1. (010) FePdSb4 surface (P21/c), 9.5 Å thick film: DFT (PBEsol) (remark: doubtful: the cells may differ in a second way, such as a distortion that only some of them made, so their differences needn't come from the stated change) WF 4.38 eV
2. (010) K2Ni3Se4 surface (Fddd), 5.2 Å thick film: r2SCAN meta-GGA WF 3.45 eV
3. AlBiS2 (R-3m), (11-20) surface, 8.7 Å film: r2SCAN meta-GGA WF 4.90 eV
4. (100) Hf2TiN3 surface (P21/m), 10.8 Å thick film: HSE06 hybrid DFT WF 3.96 eV
5. SrRhGa (P4/nmm), (100) surface, 8.7 Å film: optB88-vdW WF 2.65 eV
6. Fe5Co4 (I4/mmm), (110) surface, 11.9 Å film: DFT (PBEsol) WF 4.97 eV
7. (001) VW2 surface (I4/mmm), 13.9 Å thick film: r2SCAN+rVV10+SOC WF 4.34 eV
8. (10-10) Ca3Pt2In3 surface (P-62m), 6.4 Å thick film: HSEsol WF 3.02 eV